Calculated properties

Calculations on Rb2In2SiGe3O12 [P1] with HLE16 yield a computed lowest direct bandgap of 3.359 eV.
Calculations on LiICl2 [P6_3/mmc] with PET-OMAD-S+D3(BJ) (machine-learned potential) (remark: doubtful: the cell is unstable against strain in DFT) yield a bulk modulus B0 of 26 GPa.
Calculations on GaBiSe [P2_1/m] with HSE06+D3(BJ) yield a computed band gap of 0.72 eV.
With r2SCAN meta-GGA, we obtain for AgIn2AsS2 [I-4m2] (at 2 GPa) (remark: without LO-TO splitting) a highest optical phonon frequency at Γ of 306 1/cm.